First-principles data

Calculations on a free-standing (100) film of 8 cation layers cut from tetragonal (P42/nmc) Hf0.5Zr0.5O2 (indexed on a 3.6 × 3.6 × 5.2 Å cell, Hf and Zr in alternate planes, at -3% biaxial strain, bare) with r2SCAN+rVV10 (remark: not checked against measurements; the film left that phase as it relaxed, and what it became depends on the search) yield a mean bond length in cation layer 7 (counted from the face with the higher vacuum level) of 2.117 Å and a mean bond length in cation layer 8 (counted from the face with the higher vacuum level) of 2.112 Å. Calculations on a free-standing (101) film of 8 cation layers cut from polar orthorhombic (Pca21) HfO2 (polar axis c, at -1.5% biaxial strain, bare, faces named by its polarization as cut) with r2SCAN+rVV10 (remark: not checked against measurements; the film left that phase as it relaxed, and what it became depends on the search) yield a mean bond length in cation layer 7 (counted from the polarization's positive face) of 2.093 Å and a mean bond length in cation layer 8 (counted from the polarization's positive face) of 2.058 Å. With r2SCAN+rVV10, we obtain for a Pca2_1 ZrO$_{2}$ (011) slab in vacuum (8 cation layers) (polar axis: c, cell area: 38 Å², adsorbed H$_{2}$O: 1 per face, H⁺ moved from positive to negative face: 1) (remark: not checked against measurements) a mean bond length in cation layer 7 (counted from the polarization's positive face) of 2.151 Å and a mean bond length in cation layer 8 (counted from the polarization's positive face) of 2.101 Å. Calculations on a free-standing (01-12) film of 7 cation layers cut from α (corundum, R-3c) Al2O3 (indexed on a 4.8 × 4.8 × 13.0 Å cell, bare) with r2SCAN+rVV10 (remark: not checked against measurements) yield a mean bond length in cation layer 7 (counted from the face with the higher vacuum level) of 1.852 Å.